According to LAK, Mo2Ru2CN3 in P3m1 (under 12 GPa pressure) has a near-Fermi-level density of states (DOS, window half-width ≈ 0.2 eV) of 0.779 states/eV per atom.

According to DFT-r2SCAN, PtCuAl2 in P4mm has a near-Fermi-level density of states (DOS, window half-width ≈ 0.2 eV) of 0.241 states/eV per atom and an average electron speed at the Fermi level of 8.858 10⁵ m/s.

According to DFT-r2SCAN, Ag4CuNiSn2 in Pmm2 has a near-Fermi-level density of states (DOS, window half-width ≈ 0.2 eV) of 0.327 states/eV per atom.

According to DFT (LDA), a sheet of HfTiTe6 has a near-Fermi-level density of states (DOS, window half-width ≈ 0.2 eV) of 0.384 states/eV per atom.

According to DFT-PBE, Mo2GaC MAX phase ((0001) plane strained biaxially by -0.75%) has a near-Fermi-level density of states (DOS, window half-width ≈ 0.2 eV) of 0.551 states/eV per atom.

At the DFT-PBEsol level, D022 TiAl3 shows a near-Fermi-level density of states (DOS, window half-width ≈ 0.2 eV) of 0.436 states/eV per atom and an average electron speed at the Fermi level of 4.598 10⁵ m/s.

According to DFT-r2SCAN, Pt2Ni2Ga3Al3 in Pm ((001) plane strained biaxially by +3%) has a near-Fermi-level density of states (DOS, window half-width ≈ 0.2 eV) of 0.217 states/eV per atom.

According to DFT-PBEsol, GeMoCSn in Pmm2 has a near-Fermi-level density of states (DOS, window half-width ≈ 0.2 eV) of 0.503 states/eV per atom and an average electron speed at the Fermi level of 4.732 10⁵ m/s.

According to DFT (LDA), CoTaS4 in P-6m2 (under 0.5 GPa pressure) has a near-Fermi-level density of states (DOS, window half-width ≈ 0.2 eV) of 0.727 states/eV per atom.

At the r2SCAN+rVV10 level, MgB in P63/mmc shows a near-Fermi-level density of states (DOS, window half-width ≈ 0.2 eV) of 0.221 states/eV per atom and an average electron speed at the Fermi level of 11.21 10⁵ m/s.

According to DFT-PBE, BaHfO2 in R3m (remark: doubtful) has a near-Fermi-level density of states (DOS, window half-width ≈ 0.2 eV) of 0.217 states/eV per atom.

According to DFT-r2SCAN, cubic perovskite CdZrO3 (at the lattice parameters of CaZrO3) has a near-Fermi-level density of states (DOS, window half-width ≈ 0.2 eV) of 0.184 states/eV per atom.

At the DFT-PBEsol level, PtPd2NiSi4 in P4mm ((001) plane strained biaxially by -1.2%) (remark: doubtful: the k-mesh, or the interpolation on it, may be too coarse) shows a near-Fermi-level density of states (DOS, window half-width ≈ 0.2 eV) of 0.267 states/eV per atom.

According to DFT-r2SCAN, ordered Ti0.5Hf0.5Se2 in P-6m2 (at the lattice parameters of TiReSe4) has a near-Fermi-level density of states (DOS, window half-width ≈ 0.2 eV) of 0.166 states/eV per atom.

According to DFT-r2SCAN, alpha-Ti in P63/mmc (+1.5% uniaxial strain along [11-20]) has a near-Fermi-level density of states (DOS, window half-width ≈ 0.2 eV) of 0.884 states/eV per atom and an average electron speed at the Fermi level of 3.228 10⁵ m/s.

According to BLYP, cubic SnP has a near-Fermi-level density of states (DOS, window half-width ≈ 0.2 eV) of 0.328 states/eV per atom.